Computed values

| formula | symmetry | case | theory | remark | result | measured |
|---|---|---|---|---|---|---|
| Sr2N | R-3m | - | DFT (PBE) | - | electronic density of states near the Fermi level (within about 0.2 eV) 0.329 states/eV per atom; mean carrier speed at the Fermi energy 4.603 10⁵ m/s | - |
| (001) orthorhombic HfTa2C3 surface | Cmcm | 4.5 Å thick layer | DFT (PBEsol) | - | electronic density of states near the Fermi level (within about 0.2 eV) 0.312 states/eV per atom | - |
| monoclinic W2MoS3Se3 | Cm | - | PBE+D3(BJ) | doubtful | average electron effective mass 0.55 m₀ | - |
| (110) diamond-cubic Ge surface | Fd-3m | hydrogen-terminated film, 6.0 Å thick | rSCAN | doubtful: it includes the strain energy of another functional's geometry | surface energy referenced to the bulk and molecular H2 0.331 J/m^2 | - |
| (11-20) rhombohedral MgSiN2 surface | R-3m | 8.5 Å thick layer | r2SCAN+rVV10 | doubtful: it includes the strain energy of another functional's geometry | surface energy γ 2.5 J/m^2 | - |
| (100) tetragonal YNi2B2C surface | I4/mmm | 5.3 Å thick layer | PET-OMat-S (machine-learned potential) | - | surface energy γ 2.1 J/m^2 | - |
| trigonal MgZn5O6 | P31m | - | DFT (PBE) | - | average electron effective mass 0.19 m₀ | - |
| monoclinic SnPtS3Se | Pm | - | PET-OMAD-S+D3(BJ) (machine-learned potential) | - | average volume per atom 19 Å³ per atom | - |
| Mg2SSe | P3m1 | - | PET-OMat-S (machine-learned potential) | - | average volume per atom 25 Å³ per atom | - |
| cubic CsPbCl3 | Pm-3m | - | DFT (PBE) | - | D_calc 3.944 g/cc; ⟨d_NN⟩ 3.101 Å; a 5.728 Å; mean separation ⟨d⟩ between chlorine and its 2 closest neighbors 2.864 Å | density 4.168 g/cm³ (cubic perovskite, 323 K, X-ray), a = 5.605 Å (cubic) |
| (001) fcc Co surface | - | 19.0 Å thick layer | DFT (PBEsol) | - | surface energy γ 3.0 J/m^2 | Co (Fm-3m): mean surface energy 1.95 J/m² (solid at melting point) |
| (110) tetragonal PtNiSi2 surface | P4mm | 9.2 Å thick layer | r2SCAN meta-GGA | doubtful: the cells may differ in a second way, such as a distortion that only some of them made, so their differences needn't come from the stated change | surface energy γ 0.8 J/m^2 | - |
| (11-20) L11 NiCu surface | - | 6.3 Å thick layer | DFT (PBEsol) | - | WF 4.3 eV | - |
| (100) orthorhombic CoNiAl2 surface | Pmma | 6.1 Å thick layer | DFT (PBE) | doubtful: it includes the strain energy of another functional's geometry | surface energy γ 1.8 J/m^2 | - |
| Nb2MoSi6 | C222 | (001) surface, 13.1 Å film | DFT (PBEsol) | - | surface energy γ 2.4 J/m^2 | - |
| (010) monoclinic Ge2SiN4 surface | P2_1/m | 7.5 Å thick layer | vdW-DF-C09 | doubtful: it includes the strain energy of another functional's geometry | surface energy γ 2.5 J/m^2 | - |